PBE run on hexagonal PdCu5 [P-6m2] finished: D_calc = 9.27 g/cm³, formation energy ΔEcp relative to the most competing phases = 58 meV atom⁻¹, crystal binding energy relative to isolated atoms = 3.56 eV atom⁻¹, electronic density of states at the Fermi level N(EF) = 0.38 per eV per atom
r²SCAN run on Ir2In2B [Immm] finished: heat of formation = -0.29 eV atom⁻¹
r²SCAN run on cubic K2GeWO6 [Fm-3m] finished: D_calc = 6.30 g/cm³, formation energy ΔEcp relative to the most competing phases = 107 meV atom⁻¹, crystal binding energy relative to isolated atoms = 5.14 eV atom⁻¹
band alignment in G0W0 (on r2SCAN's bands) run on trigonal PbSi2O6 [P-31m], (10-11) surface plane finished: G0W0 ionization potential = 9.47 eV, depth of the G0W0 conduction band minimum below the vacuum level at the most stable surface = 6.21 eV
r²SCAN run on Ba2Pt2BBr2 [I4/mmm] finished: magnetic moment per atom = 0.00 μB/atom
r²SCAN run on orthorhombic RaNi12B6 [Cmcm], (110) surface plane, alternative termination, non-spin-polarized finished: surface formation energy = 1.79 J/m^2
r2SCAN+rVV10 run on Hf2SnSb3 [P-4m2], (110) surface finished: surface formation energy = 1.00 J/m^2
r²SCAN run on Pd3Sb [Fm-3m] finished: magnetic moment per atom = 0.00 μB/atom
r²SCAN run on hexagonal BaAu2 [P6/mmm] finished: heat of formation = -0.82 eV atom⁻¹
HSE06 run on monoclinic LuBiO2Cl2 [P21/m] finished: calculated smallest direct gap = 5.17 eV
r²SCAN run on cubic Ba2GaSbO6 [Fm-3m] finished: calculated bandgap energy = 1.07 eV
HSE (33% exact exchange) with PBEsol spin-orbit shift run on GaSb, doped with 10^20.56 cm⁻³ Zn, grown at 700 °C with anion share 0.6 and 10^−3 bar of hydrogen, annealed at 350 °C finished: acceptor ionization energy = 0.0106 eV
r²SCAN run on tetragonal Ca5Pt2Bi [I4/mcm] finished: average volume per atom = 28.2 Å³ per atom
r2SCAN+rVV10 run on orthorhombic LiBaIn2I5 [Cmc21] finished: D_calc = 4.86 g/cm³, crystal binding energy relative to isolated atoms = 3.01 eV atom⁻¹
r²SCAN run on CaHPO4 [Cmc21] finished: D_calc = 2.78 g/cm³, formation energy ΔEcp relative to the most competing phases = 108 meV atom⁻¹, crystal binding energy relative to isolated atoms = 5.22 eV atom⁻¹ [experiment: CaHPO4 (P-1): density 2.9 g/cm³]
r²SCAN run on monoclinic CsCu5TeSe2 [Pm] finished: D_calc = 6.71 g/cm³, crystal binding energy relative to isolated atoms = 3.38 eV atom⁻¹, electronic density of states at the Fermi level N(EF) = 0.016 per eV per atom